evGW0@PBEsol gives a neutral tellurium-on-selenium antisite (TeSe) (site 1 of 3) in W₂Se₃Te (space group P-6m2) (supercell of 36 atoms) a theoretical largest eigenvalue gap in the neighborhood of the Fermi level of 1.132 eV and a theoretical occupied-unoccupied gap of 1.132 eV.